At the r2SCAN meta-GGA level, substitutional chlorine on the sulfur site (ClS) (6-fold site) in Mg2RaS3 in Immm, no. 71 (site fraction 1/27) shows a unit cell dimension a of 4.197 Å, a b lattice parameter of 5.253 Å, a length of lattice vector c of 13.01 Å, a doped-site bond distance d_avg, averaged over the 2 nearest neighbours of 2.616 Å and a ΔV_atom/V_atom of -0.098 %.
According to r2SCAN+rVV10, Pb2Se2SnTe in P3m1, no. 156 has a calculated maximum bandgap in the neighbourhood of the Fermi energy of 0.429 eV and a calculated highest occupied to lowest unoccupied eigenvalue gap of 0.429 eV.
According to optB88-vdW, As substituting for N (site 1 of 4) in Hf4ZrCN4 in I4mm (1 in 20) (remark: doubtful: it includes the strain energy of another functional's geometry) has a substitutional energy of 5.66 eV.
At the HSE06+D3(BJ) level, a sheet of PtSe4Te in C2/m, no. 12 (thickness of 3 layers) (remark: doubtful) shows a calculated minimum direct energy gap of 0.382 eV.
At the rev-vdW-DF2 level, HfSe6VZr in R3, no. 146 shows a spin polarisation near the Fermi level of 66.12 % and a maximum site-projected spin moment of 1.232 μ_B.
According to MS-PBEl, substitutional silver on the palladium site (AgPd) in Pd2SbSn4 in R-3m, no. 166 (site fraction 1/8) (remark: doubtful: it includes the strain energy of another functional's geometry) has a substitutional energy of 1.32 eV.
At the OFR2 level, a neutral zirconium monovacancy (VZr) in ScSiZr in P-62m, no. 189 (27 atoms per supercell) shows a DOS near EF (about ±0.4 eV) of 0.956 states/eV per atom.
According to HSE06 hybrid DFT, a neutral silicon monovacancy (VSi) (site 2 of 5) in GeSi5 in Cc, no. 9 (72 atoms per supercell) has a maximum site-projected spin moment of 0.231 μ_B.
According to DFT-LDA, ordered Hg0.5Zn0.5S0.5Se0.5 (010) in Pm, no. 6 (10.1 Å slab) has a calculated minimum direct energy gap of 1.086 eV.
According to r2SCAN meta-GGA, O3Po4S5 in P-43m, no. 215 (remark: doubtful: the cell and its end members may not have kept one structure) has a formation energy referenced to the Fm-3m phases of PoO2 and PoS2 of 315.2 meV per atom.
At the DFT-LDA level, CrFe2Ni5 in I4/mmm, no. 139 (remark: doubtful) shows a net magnetic moment μ of 0.62 μ_B/atom.
According to MACE-MPA-0 (machine-learned potential), AlNiRu (001) in Cmcm, no. 63 (5.7 Å slab) has a surface energy σ of 2.05 J/m².
At the optB88-vdW level, GeSi7 in P-4m2 shows a calculated maximum bandgap in the neighbourhood of the Fermi energy of 0.673 eV and a calculated highest occupied to lowest unoccupied eigenvalue gap of 0.673 eV.
According to r2SCAN meta-GGA, Cs2Te3 (100) in Immm, no. 71 (8.8 Å slab) has an E_vac − E_VBM of 3.45 eV.
At the r2SCAN meta-GGA level, CdSe in P4_2/mnm, no. 136 shows a formation energy of -0.71 eV per atom. Measurements on CdSe (hexagonal, P63mc) find a formation enthalpy of -144.8 kJ/mol (298 K).
According to r2SCAN meta-GGA, AuCl4K5 (100) in C2/m, no. 12 (12.9 Å slab) has an E_vac − E_VBM of 3.81 eV.
At the GGA-PBEsol level, substitutional nitrogen on the sulfur site (NS) (site 1 of 2) in KS in P-62m, no. 189 (site fraction 1/18) shows a substitutional energy of 3.28 eV.
At the GGA-PBEsol level, AsTiZr in I4/mmm, no. 139 shows a calculated band gap Eg of 0.00 eV.
At the GGA-PBEsol level, a neutral palladium monovacancy (VPd) (next to 4 Nb and 8 Pd) in NbPd6Zn in P4/mmm, no. 123 (32 atoms per supercell) shows a DOS near EF (about ±0.4 eV) of 0.520 states/eV per atom.
At the optPBE-vdW level, BrOPu in P4/nmm, no. 129 (remark: doubtful) shows a DOS near EF (about ±0.2 eV) of 2.014 states/eV per atom and a spin polarisation near the Fermi level of 100 %.
According to vdW-DF2, substitutional lead on the indium site (PbIn) in AgCl6InLi2 in R3, no. 146 (site fraction 1/4) has a net magnetic moment of the simulation cell (spin only) of 0.943 μ_B and a maximum site-projected spin moment of 0.099 μ_B.
At the GGA-PBEsol level, ordered Cs0.5Rb0.5PbBi (010) in Imm2, no. 44 (10.5 Å slab) shows a surface energy σ of 0.23 J/m².
According to HSE06 hybrid DFT, the (110) surface of IrRh4 in I4/m (8.5 Å film) has a workfunction of 4.65 eV.
According to r2SCAN meta-GGA, substitutional zirconium on the indium site (ZrIn) in AlInTe4Zn in I-4, no. 82 (site fraction 1/5) has a calculated maximum bandgap in the neighbourhood of the Fermi energy of 1.177 eV and a calculated highest occupied to lowest unoccupied eigenvalue gap of 0.458 eV.
According to DFT-LDA, Cu2Sc2Sn (110) in Cmmm, no. 65 (15.8 Å slab) has a workfunction of 3.56 eV.
According to r2SCAN+rVV10, a neutral Ir-on-Pd antisite in IrRhPd in P-3m1 (54-atom cell) has a DOS near EF (about ±0.4 eV) of 1.184 states/eV per atom.
According to r2SCAN-L, As4S3Sc8 in C2/m, no. 12 (remark: doubtful: it includes the strain energy of another functional's geometry) has a formation energy of -1.61 eV per atom.
At the DFT-LDA level, a neutral indium self-interstitial (In_i) in ordered In0.125Al0.875N in Cm, no. 8 (32 atoms per supercell, pure elements as reference) (remark: doubtful: it includes the strain energy of another functional's geometry) shows a ΔEf of 10.51 eV.
According to r2SCAN meta-GGA, the (001) surface of Ti3Ga2N in P4132 (8.5 Å film) has a DOS near EF (about ±0.2 eV) of 0.642 states/eV per atom.
At the HSE06 hybrid DFT level, substitutional tellurium on the titanium site (TeTi) in ramsdellite O2Ti in Pnma, no. 62 (site fraction 1/16) shows a calculated maximum bandgap in the neighbourhood of the Fermi energy of 2.977 eV and a calculated highest occupied to lowest unoccupied eigenvalue gap of 2.977 eV. Experiment gives undoped O2Ti (phase not stated) a band gap of 3.0 eV (bulk).
At the r2SCAN meta-GGA level, InLa2Pt2 in P4/mbm, no. 127 shows a V/N of 24.8 Å3/atom.
According to r2SCAN meta-GGA, CuIn4Pd in P4/mmm, no. 123 (remark: doubtful) has a DOS near EF (about ±0.4 eV) of 0.345 states/eV per atom, a VRH shear modulus G of 33.52 GPa, a VRH Young's modulus of 88.11 GPa, a Poisson's ratio νH in the Hill approximation of 0.314, a polycrystalline longitudinal sound velocity of 3.892 km s⁻¹ and a transverse sound velocity vt of the polycrystalline aggregate of 2.026 km s⁻¹.